Experiment gives In2Te (orthorhombic, Pnnm) a formation enthalpy of -79.9 kJ/mol, or -0.276 eV/atom (298 K). Within r2SCAN+rVV10, In2Te in P-3m1 is found to have an E_form of -0.27 eV atom⁻¹.
Within r2SCAN, Al1 Se8 V4 in F-43m is found to have an E_form of -0.99 eV atom⁻¹.